Simulation summary

[RPBE] MgSi3 (P-6m2, no. 187): density of states within about 0.2 eV of the Fermi level = 0.405 states/eV per atom, elastic constant C11 = 47.75 GPa, elastic constant C12 = 48.25 GPa, elastic constant C13 = 69.84 GPa, elastic constant C33 = 104.4 GPa, elastic constant C44 = 20.47 GPa